DFT results

r²SCAN run on MgPb [Pmma] (remark: doubtful) finished: electronic density of states near the Fermi level (within about 0.2 eV) = 0.377 states/eV per atom
rSCAN run on Cu1 In3 Ni2 [Cmmm, #65] finished: electronic density of states near the Fermi level (within about 0.2 eV) = 0.411 states/eV per atom